DFT results

Task: estimate the HISS result for a (100) surface slab of BaZnAl3 (~13 Å thick) (remark: doubtful).
Answer: D(E) averaged from about 0.2 eV below to about 0.2 eV above EF 0.375 states/eV per atom

Task: estimate the DFT (PBEsol) result for ZrNbRu2 (space group Fm-3m).
Answer: D(E) averaged from about 0.2 eV below to about 0.2 eV above EF 0.923 states/eV per atom and Fermi-surface average of vF 3.623 10⁵ m/s

Q: What does hybrid DFT (HSE06) give for the (110) surface of B19 WIr (slab thickness = 10.5 Å)?
A: The D(E) averaged from about 0.2 eV below to about 0.2 eV above EF is 0.576 states/eV per atom.

Q: What does DFT (r2SCAN) give for a (100) surface slab of TiPdNiAu (t ≈ 8 Å, outermost Au atoms replaced with Cd) (remark: doubtful: the cells may be in different spin or electronic states, so their differences needn't come from the stated change)?
A: The D(E) averaged from about 0.2 eV below to about 0.2 eV above EF is 0.628 states/eV per atom.

Task: estimate the DFT (r2SCAN) result for NbMo2Se4Te2 (space group Cm).
Answer: D(E) averaged from about 0.2 eV below to about 0.2 eV above EF 0.500 states/eV per atom

Task: estimate the HISS result for the (110) surface of TiTaMo2 (space group P4mm) (slab thickness = 6.7 Å).
Answer: D(E) averaged from about 0.2 eV below to about 0.2 eV above EF 0.842 states/eV per atom

Task: estimate the vdW-DF3-opt2 result for a freestanding sheet of Nb3S4 (space group P-3m1) (1 monolayer).
Answer: D(E) averaged from about 0.2 eV below to about 0.2 eV above EF 0.279 states/eV per atom

Q: What does r2SCAN+SOC give for the (10-10) surface of Rh2Al3 (space group P-3m1) (10.8 Å film) (remark: doubtful)?
A: The D(E) averaged from about 0.2 eV below to about 0.2 eV above EF is 0.451 states/eV per atom.

Q: What does WC give for Pt2Ni5Ga2 (space group C2/m)?
A: The D(E) averaged from about 0.2 eV below to about 0.2 eV above EF is 1.163 states/eV per atom.

Q: What does DFT (r2SCAN) give for a (10-10) surface slab of TaPd3 (film thickness ca. 14 Å, Miller–Bravais indices {10-10} in the hexagonal parent, Pt substitution at the outermost Pd positions)?
A: The D(E) averaged from about 0.2 eV below to about 0.2 eV above EF is 0.538 states/eV per atom.

Task: estimate the DFT (r2SCAN) result for the (010) surface of Sr2AgAl (space group P21/m) (11.6 Å film).
Answer: D(E) averaged from about 0.2 eV below to about 0.2 eV above EF 0.635 states/eV per atom

Task: estimate the DFT (PBEsol) result for the (110) surface of WAgCu (space group I4mm) (slab thickness = 13.5 Å).
Answer: D(E) averaged from about 0.2 eV below to about 0.2 eV above EF 0.661 states/eV per atom

Task: estimate the hybrid DFT (HSE06) result for the (001) surface of LaPt2Ge (space group Cmcm) (slab thickness = 12.5 Å).
Answer: D(E) averaged from about 0.2 eV below to about 0.2 eV above EF 0.341 states/eV per atom

Task: estimate the DFT (r2SCAN) result for the (001) surface of La3Ga2Ge4 (space group C2/m) (slab thickness = 8.5 Å).
Answer: D(E) averaged from about 0.2 eV below to about 0.2 eV above EF 0.441 states/eV per atom

Task: estimate the DFT (PBEsol) result for MgTbNi (space group Cmcm).
Answer: D(E) averaged from about 0.2 eV below to about 0.2 eV above EF 2.840 states/eV per atom, spin polarization near the Fermi level -75.94 % and largest single-site spin moment (m_max) 5.909 Bohr magnetons

Task: estimate the mBEEF result for Sm2O2S (space group P-3m1).
Answer: D(E) averaged from about 0.2 eV below to about 0.2 eV above EF 0.670 states/eV per atom, spin polarization near the Fermi level 100 % and largest single-site spin moment (m_max) 5.027 Bohr magnetons

Task: estimate the DFT (PBEsol) result for the (100) surface of MoAl4 (space group I4/m) (slab thickness = 9.8 Å).
Answer: D(E) averaged from about 0.2 eV below to about 0.2 eV above EF 0.590 states/eV per atom

Q: What does DFT (PBEsol) give for Mn2AgAl3 (space group P4/mmm)?
A: The D(E) averaged from about 0.2 eV below to about 0.2 eV above EF is 0.494 states/eV per atom, the spin polarization near the Fermi level is -26.30 %, the isotropic shear modulus μ (Hill approximation) is 59.81 GPa, the Hill-averaged Young's modulus is 155.5 GPa, the C11 is 271.5 GPa and the C12 is 50.81 GPa.

Task: estimate the DFT (PBEsol) result for the (101) surface of Hf4ZrCu (space group P4/mmm) (12.1 Å film).
Answer: D(E) averaged from about 0.2 eV below to about 0.2 eV above EF 0.991 states/eV per atom

Q: What does hybrid DFT (HSE06) give for the (100) surface of CaMg5Ag2 (space group Immm) (slab thickness = 7.2 Å)?
A: The D(E) averaged from about 0.2 eV below to about 0.2 eV above EF is 0.458 states/eV per atom.

Task: estimate the hybrid DFT (HSE06) result for ordered SrMg0.8Zn0.2 (space group P4/mmm).
Answer: D(E) averaged from about 0.2 eV below to about 0.2 eV above EF 0.707 states/eV per atom

Task: estimate the DFT (PBEsol) result for a (110) film of CaZnIn4 (about 13 Å thick (on the ordered crystal's own axes), with Mg for the outermost Ca).
Answer: D(E) averaged from about 0.2 eV below to about 0.2 eV above EF 0.371 states/eV per atom

Q: What does DFT (PBEsol) give for Au2Sn2Sb (space group Cmc21)?
A: The D(E) averaged from about 0.2 eV below to about 0.2 eV above EF is 0.412 states/eV per atom, the isotropic shear modulus μ (Hill approximation) is 11.79 GPa, the Hill-averaged Young's modulus is 32.90 GPa, the Poisson's ratio (Voigt–Reuss–Hill average) is 0.396, the longitudinal acoustic velocity (polycrystalline average) is 2.679 km s⁻¹ and the transverse sound velocity vt of the polycrystalline aggregate is 1.113 km s⁻¹.

Task: estimate the DFT (r2SCAN) result for AuSn (space group P4/mmm).
Answer: D(E) averaged from about 0.2 eV below to about 0.2 eV above EF 0.424 states/eV per atom and Fermi-surface average of vF 12.39 10⁵ m/s

Task: estimate the r2SCAN+SOC result for the (100) surface of ZrAgAl (space group I4mm) (slab thickness = 10.6 Å).
Answer: D(E) averaged from about 0.2 eV below to about 0.2 eV above EF 0.704 states/eV per atom

Q: What does r2SCAN+SOC give for ordered Mg2IrGe0.5Si0.5 (space group P-6m2)?
A: The D(E) averaged from about 0.2 eV below to about 0.2 eV above EF is 0.257 states/eV per atom.

Task: estimate the optB88-vdW result for the (001) surface of Y2Ge3 (space group Immm) (slab thickness = 4.2 Å).
Answer: D(E) averaged from about 0.2 eV below to about 0.2 eV above EF 1.027 states/eV per atom

Q: What does hybrid DFT (HSE06) give for the (001) surface of Ti5In6 (space group Immm) (6.6 Å film)?
A: The D(E) averaged from about 0.2 eV below to about 0.2 eV above EF is 0.849 states/eV per atom.

Task: estimate the HISS+SOC result for a (10-10) surface slab of Nb2RuAl3 (≈13-Å-thick layer with the outermost Al substituted by Ge, indices in the ordered crystal's lattice basis).
Answer: D(E) averaged from about 0.2 eV below to about 0.2 eV above EF 0.442 states/eV per atom

Task: estimate the DFT (LDA) result for Li2PtAl (space group F-43m).
Answer: D(E) averaged from about 0.2 eV below to about 0.2 eV above EF 0.342 states/eV per atom and Fermi-surface average of vF 8.599 10⁵ m/s

Q: What does BEEF-vdW give for delafossite PdCoO2 (space group R-3m)?
A: The D(E) averaged from about 0.2 eV below to about 0.2 eV above EF is 0.180 states/eV per atom and the Fermi-surface average of vF is 4.710 10⁵ m/s.

Task: estimate the hybrid DFT (HSE06) result for the (010) surface of AgCu9 (space group C2/m) (7.2 Å film) (remark: doubtful).
Answer: D(E) averaged from about 0.2 eV below to about 0.2 eV above EF 0.240 states/eV per atom